a collision-limit estimate on ωB97M-V//PBE0-D3(BJ) run on the gas-phase reaction TiCpF3 → TiCpF2 + F (remark: not checked against measurements) finished: log10 of an upper bound on the high-pressure rate constant in s⁻¹ (200 °C) = -36.6, log10 of an upper bound on the high-pressure rate constant in s⁻¹ (300 °C) = -27.0, log10 of an upper bound on the high-pressure rate constant in s⁻¹ (400 °C) = -20.3
a collision-limit estimate on ωB97M-V//PBE0-D3(BJ) run on gas-phase reaction AlCl3(PH3) → AlCl3 + PH3 (remark: not checked against measurements) finished: log10 of an upper bound on the high-pressure rate constant in s⁻¹ (200 °C) = 9.1, log10 of an upper bound on the high-pressure rate constant in s⁻¹ (300 °C) = 10.5, log10 of an upper bound on the high-pressure rate constant in s⁻¹ (400 °C) = 11.5